{"formula": "amorphous InGaZnO4 (a-InGaZnO4)", "case": "Ga atom (neighbours O at 1.83, 1.86, 1.86 and 1.88 Å; nearest metal Zn at 3.08 Å; 4.58 Å from the defect) at an O vacancy (charge +1; the missing O was bonded to 1 In and 3 Zn; nearest metals Zn at 1.9 Å, Zn at 2.1 Å, In at 2.1 Å, Zn at 2.5 Å and Ga at 3.3 Å)", "xc": "HSE06 on r2SCAN geometries", "remark": "a learned potential made the glass; it may ionize in a larger cell; this form is never the stable one in HSE06", "s-orbital spin population in the atom's PAW sphere [electrons]": 0.007, "p spin population ρp inside the atom's PAW sphere [electrons]": 0.005, "atomic d spin population ρd within the PAW radius [electrons]": 0.001}